{"compound": "Si2N2O with an amorphous structure", "system": "reaction Si-O + CH3OH → Si-OCH3 + H-O of one molecule with one Si-O bond, for one representative 1.64 Å Si–O bond, attacked Si coordinated by 1 O and 3 N, leaving O by 2 Si, Si–O–Si angle 128°", "method": "transition-state theory on r²SCAN+rVV10", "remark": "not checked against measurements; a learned potential made the glass; other bonds change too; includes the molecule's move from another atom, where it may react more easily; the attacked bond doesn't fully break; no tunnelling or back reaction", "decadic logarithm of the kinetic prefactor in s⁻¹ with the zero-point vibrational term at 25 °C": 15.0, "log10 of the rate constant in s⁻¹ from the pre-reaction complex at 400 °C": -7.5, "decadic logarithm of the kinetic prefactor in s⁻¹ with the zero-point vibrational term at 400 °C": 14.2, "log10 of the rate constant in s⁻¹ from the pre-reaction complex at 900 °C": 1.5, "decadic logarithm of the kinetic prefactor in s⁻¹ with the zero-point vibrational term at 900 °C": 14.0}
{"compound": "ordinary-density a-SiO2 constructed with a bond-switching algorithm", "system": "reaction Si-O + HCl → Si-Cl + H-O of one molecule with one Si-O bond, a single typical 1.62 Å bond between the attacked Si (bound to 4 O) and the leaving O (bound to 2 Si, bond angle 127°)", "method": "transition-state theory on r²SCAN+rVV10", "remark": "not checked against measurements; the glass is a bond-switching model; the highest of 2 saddles; rough, as the saddle's unstable mode wasn't resolved; no tunnelling or back reaction", "decadic logarithm of the kinetic prefactor in s⁻¹ with the zero-point vibrational term at 900 °C": 11.4}
{"compound": "GeS2 with an amorphous structure", "system": "reaction S-S + HBr → S-Br + H-S of one molecule with one S-S bond, at one 2.06 Å bond picked for a low product, with the attacked S bonded to 1 S and 1 Ge, and the leaving S to 1 S and 1 Ge at an angle of 114° to the bond", "method": "transition-state theory on r²SCAN+rVV10", "remark": "not checked against measurements; a learned potential made the glass; no tunnelling or back reaction", "decadic logarithm of the kinetic prefactor in s⁻¹ with the zero-point vibrational term at 25 °C": 10.5, "log10 of the rate constant in s⁻¹ from the pre-reaction complex at 400 °C": -2.5, "decadic logarithm of the rate in s⁻¹, normalised per bond, with the dissolved molecules in equilibrium with 1 bar of gas at 400 °C": -4.8, "decadic logarithm of the kinetic prefactor in s⁻¹ with the zero-point vibrational term at 400 °C": 10.7, "log10 of the rate constant in s⁻¹ from the pre-reaction complex at 900 °C": 3.1, "decadic logarithm of the rate in s⁻¹, normalised per bond, with the dissolved molecules in equilibrium with 1 bar of gas at 900 °C": -0.4}
{"compound": "organosilicate glass (SiCOH) with CH3/Si = 1/3 (Si30C10O55H30 model)", "system": "reaction Si-O + HBr → Si-Br + H-O of one molecule with one Si-O bond, one bond selected for low ETS, r = 1.62 Å, CN(attacked Si) = 4 O, CN(leaving O) = 2 Si, θ(Si–O–Si) = 122°", "method": "transition-state theory on r²SCAN+rVV10", "remark": "not checked against measurements; the glass is a bond-switching model; rough, as the saddle's unstable mode wasn't resolved; the attacked bond doesn't fully break; no tunnelling or back reaction", "decadic logarithm of the kinetic prefactor in s⁻¹ with the zero-point vibrational term at 900 °C": 11.4}
{"compound": "GeSe with an amorphous structure", "system": "reaction Ge-Ge + H2S → Ge-SH + H-Ge of one molecule with one Ge-Ge bond, at one 2.5 Å bond picked for a low product and as typical, with the attacked Ge bonded to 3 Se and 1 Ge, and the leaving Ge to 4 Ge at angles of 82°, 107° and 112° to the bond", "method": "transition-state theory on r²SCAN+rVV10", "remark": "not checked against measurements; a learned potential made the glass; no tunnelling or back reaction", "decadic logarithm of the kinetic prefactor in s⁻¹ with the zero-point vibrational term at 25 °C": 13.7, "log10 of the rate constant in s⁻¹ from the pre-reaction complex at 400 °C": 7.3, "decadic logarithm of the rate in s⁻¹, normalised per bond, with the dissolved molecules in equilibrium with 1 bar of gas at 400 °C": -8.5, "decadic logarithm of the kinetic prefactor in s⁻¹ with the zero-point vibrational term at 400 °C": 13.1, "log10 of the rate constant in s⁻¹ from the pre-reaction complex at 900 °C": 9.6, "decadic logarithm of the rate in s⁻¹, normalised per bond, with the dissolved molecules in equilibrium with 1 bar of gas at 900 °C": -2.7}
{"compound": "hydrogenated amorphous silicon carbonitride (SiCN:H) with 21% H (modelled as Si46N32C26H28)", "system": "reaction Si-H + H2 → Si-H + H2 of one molecule with one Si-H bond, at one 1.46 Å bond picked as typical, with the attacked Si bonded to 1 H and 3 N, and the leaving H to 1 Si", "method": "transition-state theory on r²SCAN+rVV10", "remark": "not checked against measurements; the glass is a bond-switching model; other bonds change too; no tunnelling or back reaction", "decadic logarithm of the kinetic prefactor in s⁻¹ with the zero-point vibrational term at 25 °C": 12.3, "decadic logarithm of the kinetic prefactor in s⁻¹ with the zero-point vibrational term at 400 °C": 12.0, "decadic logarithm of the kinetic prefactor in s⁻¹ with the zero-point vibrational term at 900 °C": 11.8}
{"compound": "Si52N56H16 model of Si-rich a-SiN:H with 13% hydrogen content", "system": "reaction Si-H + HCl → Si-Cl + H2 of one molecule with one Si-H bond, one 1.49 Å bond chosen as representative, whose attacked Si has 1 H, 1 N and 2 Si neighbours and whose leaving H has 1 Si", "method": "transition-state theory on r²SCAN+rVV10", "remark": "not checked against measurements; the glass is a bond-switching model; no tunnelling or back reaction", "decadic logarithm of the kinetic prefactor in s⁻¹ with the zero-point vibrational term at 25 °C": 12.9, "log10 of the rate constant in s⁻¹ from the pre-reaction complex at 400 °C": 1.8, "decadic logarithm of the rate in s⁻¹, normalised per bond, with the dissolved molecules in equilibrium with 1 bar of gas at 400 °C": -4.9, "decadic logarithm of the kinetic prefactor in s⁻¹ with the zero-point vibrational term at 400 °C": 12.8, "log10 of the rate constant in s⁻¹ from the pre-reaction complex at 900 °C": 6.5, "decadic logarithm of the rate in s⁻¹, normalised per bond, with the dissolved molecules in equilibrium with 1 bar of gas at 900 °C": -0.3}
{"compound": "organosilicate glass (SiCOH) with one methyl group to each Si (modelled as Si22C22O33H66)", "system": "reaction Si-O + H2S → Si-SH + H-O of one molecule with one Si-O bond, at one 1.63 Å bond picked as typical, with the attacked Si bonded to 3 O and 1 C, and the leaving O to 2 Si at an angle of 133° to the bond", "method": "transition-state theory on r²SCAN+rVV10", "remark": "not checked against measurements; the glass is a bond-switching model; rough, as the saddle's unstable mode wasn't resolved; no tunnelling or back reaction", "decadic logarithm of the kinetic prefactor in s⁻¹ with the zero-point vibrational term at 25 °C": 11.6, "log10 of the rate constant in s⁻¹ from the pre-reaction complex at 400 °C": -1.4, "decadic logarithm of the rate in s⁻¹, normalised per bond, with the dissolved molecules in equilibrium with 1 bar of gas at 400 °C": -9.2, "decadic logarithm of the kinetic prefactor in s⁻¹ with the zero-point vibrational term at 400 °C": 11.7, "log10 of the rate constant in s⁻¹ from the pre-reaction complex at 900 °C": 4.2, "decadic logarithm of the rate in s⁻¹, normalised per bond, with the dissolved molecules in equilibrium with 1 bar of gas at 900 °C": -3.2}
{"compound": "amorphous fluorinated silicon oxide (SiOF) with 7 at.% fluorine (simulation cell Si36F8O68)", "system": "reaction Si-F + H2S → Si-SH + HF of one molecule with one Si-F bond, for one representative 1.58 Å bond, attacked Si with Si–F 1.58 Å and Si–O 1.60, 1.62 and 1.62 Å, leaving F bonded to 1 Si", "method": "transition-state theory on r²SCAN+rVV10", "remark": "not checked against measurements; the glass is a bond-switching model; no tunnelling or back reaction", "decadic logarithm of the kinetic prefactor in s⁻¹ with the zero-point vibrational term at 25 °C": 12.2, "log10 of the rate constant in s⁻¹ from the pre-reaction complex at 400 °C": -5.0, "decadic logarithm of the rate in s⁻¹, normalised per bond, with the dissolved molecules in equilibrium with 1 bar of gas at 400 °C": -8.3, "decadic logarithm of the kinetic prefactor in s⁻¹ with the zero-point vibrational term at 400 °C": 11.6, "log10 of the rate constant in s⁻¹ from the pre-reaction complex at 900 °C": 1.9, "decadic logarithm of the rate in s⁻¹, normalised per bond, with the dissolved molecules in equilibrium with 1 bar of gas at 900 °C": -2.4}
{"compound": "H-free amorphous silicon oxycarbide with 9 at.% C (Si42C10O64 model)", "system": "reaction Si-O + CH3OH → Si-OCH3 + H-O of one molecule with one Si-O bond, a single typical 1.63 Å bond between the attacked Si (bound to 4 O) and the leaving O (bound to 2 Si, bond angle 134°)", "method": "transition-state theory on r²SCAN+rVV10", "remark": "not checked against measurements; the glass is a bond-switching model; no tunnelling or back reaction", "decadic logarithm of the kinetic prefactor in s⁻¹ with the zero-point vibrational term at 900 °C": 11.8}
{"compound": "La2O3 with an amorphous structure", "system": "reaction La-O + NH3 → La-NH2 + H-O of one molecule with one La-O bond, for one 2.34 Å La–O linkage taken as typical, its attacked La having 7 bonds to O and its outgoing O bridging 4 La at 96°, 102° and 102° to the linkage", "method": "transition-state theory on r²SCAN+rVV10", "remark": "not checked against measurements; a learned potential made the glass; other bonds change too; includes the molecule's move from another atom, where it may react more easily; the attacked bond doesn't fully break; a higher saddle may lie on the way; no tunnelling or back reaction", "decadic logarithm of the kinetic prefactor in s⁻¹ with the zero-point vibrational term at 25 °C": 14.6, "decadic logarithm of the kinetic prefactor in s⁻¹ with the zero-point vibrational term at 400 °C": 13.7, "decadic logarithm of the kinetic prefactor in s⁻¹ with the zero-point vibrational term at 900 °C": 13.5}
{"compound": "HfAl2O5 with an amorphous structure", "system": "reaction Al-O + H2 → Al-H + H-O of one molecule with one Al-O bond, single 1.8 Å bond picked for low TS energy, attacked Al 4-fold coordinated by O, leaving O 3-fold coordinated by Al with its other bonds at 120° and 131° to this one", "method": "transition-state theory on r²SCAN+rVV10", "remark": "not checked against measurements; a learned potential made the glass; other bonds change too; rough, as the saddle's unstable mode wasn't resolved; no tunnelling or back reaction", "decadic logarithm of the kinetic prefactor in s⁻¹ with the zero-point vibrational term at 25 °C": 12.6, "decadic logarithm of the kinetic prefactor in s⁻¹ with the zero-point vibrational term at 400 °C": 12.5, "decadic logarithm of the kinetic prefactor in s⁻¹ with the zero-point vibrational term at 900 °C": 12.4}
{"compound": "a-SiOCN containing 11 at.% H (Si40O40N18C10H14 cell)", "system": "reaction Si-C + HBr → Si-Br + H-C of one molecule with one Si-C bond, for one 1.88 Å bond taken as typical, with C (coordinated to 2 H and 2 Si, at 106°, 106° and 129° to the bond) displaced from the attacked Si (coordinated to 2 O, 1 N and 1 C)", "method": "transition-state theory on r²SCAN+rVV10", "remark": "not checked against measurements; the glass is a bond-switching model; rough, as the saddle's unstable mode wasn't resolved; no tunnelling or back reaction", "decadic logarithm of the kinetic prefactor in s⁻¹ with the zero-point vibrational term at 900 °C": 11.9}
{"compound": "GeSe2 with an amorphous structure", "system": "reaction Ge-Se + NH3 → Ge-NH2 + H-Se of one molecule with one Ge-Se bond, at one 2.4 Å bond picked for a low product, with the attacked Ge bonded to 4 Se, and the leaving Se to 1 Se and 1 Ge at an angle of 108° to the bond", "method": "transition-state theory on r²SCAN+rVV10", "remark": "not checked against measurements; a learned potential made the glass; the highest of 2 saddles; a higher saddle may lie on the way; no tunnelling or back reaction", "decadic logarithm of the kinetic prefactor in s⁻¹ with the zero-point vibrational term at 900 °C": 12.5}
{"compound": "Si4O5N2 with an amorphous structure", "system": "reaction Si-N + HBr → Si-Br + H-N of one molecule with one Si-N bond, one bond of length 1.75 Å, chosen for low product energy, between the attacked Si (bound to 2 O and 2 N) and the departing N (bound to 3 Si, at 88° and 137° to the bond)", "method": "transition-state theory on r²SCAN+rVV10", "remark": "not checked against measurements; a learned potential made the glass; no tunnelling or back reaction", "decadic logarithm of the kinetic prefactor in s⁻¹ with the zero-point vibrational term at 25 °C": 13.5, "log10 of the rate constant in s⁻¹ from the pre-reaction complex at 400 °C": 6.7, "decadic logarithm of the rate in s⁻¹, normalised per bond, with the dissolved molecules in equilibrium with 1 bar of gas at 400 °C": 1.1, "decadic logarithm of the kinetic prefactor in s⁻¹ with the zero-point vibrational term at 400 °C": 13.1, "log10 of the rate constant in s⁻¹ from the pre-reaction complex at 900 °C": 9.3, "decadic logarithm of the rate in s⁻¹, normalised per bond, with the dissolved molecules in equilibrium with 1 bar of gas at 900 °C": 3.1}